DFT results

Formula  Case  Theory  Remark  Result
O vacancy with 2 N in place of 2 O beside it near the interface of amorphous HfO2 on amorphous In3GaZn2O8  0.5 Å deep in a-In3GaZn2O8, measured from interface 1  TASK  one site in one model; the glass itself may hold the carrier; the defect moves or rebonds away from this site; a nearby site is lower; a lower state of another sort isn't counted; the same calculation in HSE06 missed its lab check  trap energy ET − EV for the +4/0 transition, with respect to the a-In3GaZn2O8 valence band 1.14 eV
missing O atom near the interface of amorphous Al2O3 with amorphous In3GaZn2O8  1.4 Å from interface 2 in a-In3GaZn2O8, coordinated by 1 Ga, 2 In and 1 Zn  DFT-r2SCAN  one site in one model; a metastable level in HSE06; the glass itself may hold the carrier; not converged with the cell's size; the same calculation in HSE06 missed its lab check  trap energy ET − EV for the +1/0 transition, with respect to the a-In3GaZn2O8 valence band 1.06 eV